Computed values

| Compound | Symmetry | Theory | Result |
|---|---|---|---|
| monoclinic LaY2Ni4Al2 | C2/m | DFT-r2SCAN | plasma frequency ωp 3.12 eV; rms band velocity at the Fermi level 3.19 ×10⁵ m/s; product of resistivity and mean free path 18.4 ×10⁻¹⁶ Ω m²; smallest intraband plasma frequency 2.27 eV; largest intraband plasma frequency 4.07 eV; best-axis ρλ 12.5 ×10⁻¹⁶ Ω m² |
| tetragonal Ti2MnRh | P4/mmm | DFT-r2SCAN | plasma frequency ωp 2.74 eV; rms band velocity at the Fermi level 4.65 ×10⁵ m/s; product of resistivity and mean free path 32.3 ×10⁻¹⁶ Ω m²; smallest intraband plasma frequency 2.41 eV; largest intraband plasma frequency 2.89 eV; best-axis ρλ 29.5 ×10⁻¹⁶ Ω m² |
| Y8Te3Se3S | R-3m | r²SCAN+rVV10 | plasma frequency ωp 2.22 eV; rms band velocity at the Fermi level 3.82 ×10⁵ m/s; product of resistivity and mean free path 42.7 ×10⁻¹⁶ Ω m²; smallest intraband plasma frequency 1.65 eV; largest intraband plasma frequency 2.46 eV; best-axis ρλ 35.5 ×10⁻¹⁶ Ω m² |
| monoclinic PdSiP | C2/m | DFT-r2SCAN | plasma frequency ωp 1.92 eV; rms band velocity at the Fermi level 5.41 ×10⁵ m/s; product of resistivity and mean free path 81.0 ×10⁻¹⁶ Ω m²; smallest intraband plasma frequency 1.37 eV; largest intraband plasma frequency 2.64 eV; best-axis ρλ 46.3 ×10⁻¹⁶ Ω m² |
| orthorhombic LaIrC2 | Amm2 | DFT-r2SCAN | plasma frequency ωp 1.79 eV; rms band velocity at the Fermi level 3.40 ×10⁵ m/s; product of resistivity and mean free path 54.7 ×10⁻¹⁶ Ω m²; smallest intraband plasma frequency 1.63 eV; largest intraband plasma frequency 1.96 eV; best-axis ρλ 49.2 ×10⁻¹⁶ Ω m² |
| Mg3Zn2Al | Fd-3m | DFT-r2SCAN | plasma frequency ωp 4.76 eV; rms band velocity at the Fermi level 6.83 ×10⁵ m/s; product of resistivity and mean free path 15.9 ×10⁻¹⁶ Ω m² |
| trigonal Sr3Ga2TaO9 | P-3m1 | DFT-r2SCAN | plasma frequency ωp 1.46 eV; rms band velocity at the Fermi level 2.27 ×10⁵ m/s; product of resistivity and mean free path 53.4 ×10⁻¹⁶ Ω m²; smallest intraband plasma frequency 0.21 eV; largest intraband plasma frequency 1.79 eV; best-axis ρλ 35.9 ×10⁻¹⁶ Ω m² |
| cubic YSc3Fe | Pm-3m | DFT-r2SCAN | plasma frequency ωp 3.34 eV; rms band velocity at the Fermi level 3.19 ×10⁵ m/s; product of resistivity and mean free path 14.7 ×10⁻¹⁶ Ω m²; current spin polarization 12 % |
| hexagonal SrLa3Rh | P63/mmc | DFT-r2SCAN | plasma frequency ωp 2.25 eV; rms band velocity at the Fermi level 2.64 ×10⁵ m/s; product of resistivity and mean free path 30.0 ×10⁻¹⁶ Ω m²; smallest intraband plasma frequency 1.95 eV; largest intraband plasma frequency 2.75 eV; best-axis ρλ 20.6 ×10⁻¹⁶ Ω m² |
| Zr2NbS6 | C2/m | r²SCAN+rVV10 | plasma frequency ωp 2.18 eV; rms band velocity at the Fermi level 3.51 ×10⁵ m/s; product of resistivity and mean free path 39.1 ×10⁻¹⁶ Ω m²; smallest intraband plasma frequency 0.72 eV; largest intraband plasma frequency 3.24 eV; best-axis ρλ 19.6 ×10⁻¹⁶ Ω m² |
| β-TaRu | - | DFT-r2SCAN | plasma frequency ωp 6.41 eV; rms band velocity at the Fermi level 5.01 ×10⁵ m/s; product of resistivity and mean free path 6.45 ×10⁻¹⁶ Ω m²; current spin polarization 33 % |
| Zr9Al4O3 | P63/mmc | DFT-r2SCAN | plasma frequency ωp 1.76 eV; rms band velocity at the Fermi level 1.66 ×10⁵ m/s; product of resistivity and mean free path 29.9 ×10⁻¹⁶ Ω m²; smallest intraband plasma frequency 1.59 eV; largest intraband plasma frequency 1.84 eV; best-axis ρλ 27.2 ×10⁻¹⁶ Ω m² |
| tetragonal BaSr8 | I4/mmm | DFT-r2SCAN | plasma frequency ωp 2.66 eV; rms band velocity at the Fermi level 4.68 ×10⁵ m/s; product of resistivity and mean free path 33.6 ×10⁻¹⁶ Ω m²; smallest intraband plasma frequency 2.61 eV; largest intraband plasma frequency 2.75 eV; best-axis ρλ 30.9 ×10⁻¹⁶ Ω m² |
| monoclinic FeNiPd | C2/m | DFT-r2SCAN | plasma frequency ωp 5.63 eV; rms band velocity at the Fermi level 5.02 ×10⁵ m/s; product of resistivity and mean free path 10.5 ×10⁻¹⁶ Ω m²; smallest intraband plasma frequency 5.35 eV; largest intraband plasma frequency 6.08 eV; best-axis ρλ 8.66 ×10⁻¹⁶ Ω m² |
| Nb4WRh | P2/m | DFT-r2SCAN | plasma frequency ωp 4.00 eV; rms band velocity at the Fermi level 3.71 ×10⁵ m/s; product of resistivity and mean free path 12.6 ×10⁻¹⁶ Ω m²; smallest intraband plasma frequency 3.70 eV; largest intraband plasma frequency 4.15 eV; best-axis ρλ 11.7 ×10⁻¹⁶ Ω m² |
| monoclinic CsLiPaTe4 | P21/m | r²SCAN+rVV10 | plasma frequency ωp 1.97 eV; rms band velocity at the Fermi level 5.57 ×10⁵ m/s; product of resistivity and mean free path 73.3 ×10⁻¹⁶ Ω m²; smallest intraband plasma frequency 0.03 eV; largest intraband plasma frequency 3.41 eV; best-axis ρλ 24.5 ×10⁻¹⁶ Ω m² |